r²SCAN+SOC gives BaCaTi2O6 (space group No. 225) ((111) in-plane biaxial strain of +0.75%) (remark: doubtful: the result may have an error that comes from the set-up or the analysis) a hole mass (harmonic mean over directions) of 1.239 m_e.

r2SCAN gives CrSbI (space group P-6m2) (on the lattice of WSbI) a magnetic moment of 1.2 μB per atom.

LDA gives Na2HgO2 (space group I4/mmm) (+2.4% shear strain between [100] and [001]) (remark: doubtful; without LO-TO splitting) a highest zone-center phonon of 649 cm⁻¹.

LAK predicts that WSiC2 (space group No. 186) (-4.5% [0001] uniaxial strain) has a density of states within about 0.2 eV of the Fermi level of 0.427 states/eV per atom.

GFN1-xTB (tight binding) predicts that In2PAs (space group P3m1) has a shear modulus (Hill average) of 19.57 GPa, a Young's modulus (Hill average) of 53.01 GPa, an elastic constant C11 of 88.33 GPa, an elastic constant C12 of 48.88 GPa, an elastic constant C13 of 40.54 GPa and an elastic constant C33 of 109.3 GPa.

SevenNet-l3i5 (machine-learned potential) gives In2GaAlSe6 (space group No. 146) a bulk modulus of 60 GPa.

revPBE predicts that CrTaC2 (space group No. 123) has a lowest optical phonon at the zone centre (negative if imaginary) of 159.3 cm⁻¹.

MACE-MPA-0+D3(BJ) (machine-learned potential) gives ScCu2GaO4 (space group No. 164) (under 12 GPa) a volume of 11 Å³ per atom.

revTPSS predicts that trirutile CoTa2O6 (without spin polarization) (remark: doubtful: it includes the strain energy of another functional's geometry) has an energy relative to the ferromagnetic start of 812.3 meV per Co atom.

PBE+U gives EuTmMnC2 (space group Pnma) a lattice constant a of 6.313 Å, a lattice constant b of 5.186 Å and a lattice constant c of 9.958 Å.

RPBE predicts that SrIn2P2 (space group No. 194) has a lowest optical phonon at the zone centre (negative if imaginary) of 33.20 cm⁻¹.

PBE predicts that Ti8C5 (space group No. 166) has a formation energy of -0.8 eV per atom.

PBEsol predicts that CaS3 (space group Pmm2) (at 1 GPa) has a change in volume of -2.042 %.

PBEsol predicts that Li2ZnTiH8 (space group No. 2) (under 15 GPa) has a volume of 6 Å³ per atom.

PBEsol gives Lu2AgTl (space group No. 225) (under 6 GPa) a lattice constant a of 7.018 Å, a density of 12.73 g/cm³, a mean distance to the nearest neighbour of 3.039 Å, a shortest distance from Tl to its first shell of neighbours of 3.039 Å, a longest distance from Tl to its first shell of neighbours of 3.039 Å and a change in volume of -6.394 %.

PBE predicts that Cd6S5Se (space group No. 156) has a volume of 27 Å³ per atom.